Simulation summary

* clean Mo(110), reaction MoO2Cl2 → MoO2Cl* + Cl* at a full inhibitor layer of HCOOH (bound by HCOOH → CHO2* + ½ H2; 7.2 per nm²), 1.54 nm² cell: r2SCAN+rVV10 Bader net atomic charge of the reacting Cl at the saddle point -0.62 e
* Nb(110) with 0.8 Cl/nm² on the terrace, etch step *NbOCl2 + *Cl → NbOCl3(g) (the Nb is an adatom, and takes Cl from the terrace), 1.23 nm² cell: r2SCAN+rVV10 QTAIM charge of the reacting Cl atom in the transition state -0.75 e
* H-precovered 4H-SiC(000-1) surface with bilayer steps, bare only where the reaction needs open sites, reaction SiCl3CH3(g) → SiCl2CH3* + Cl* (dissociative adsorption) at two neighbouring atoms of a step's edge (bare Si and bare Si), 2.62 nm² cell: r2SCAN+rVV10 Bader net atomic charge on the reacting Cl atom, transition state -0.78 e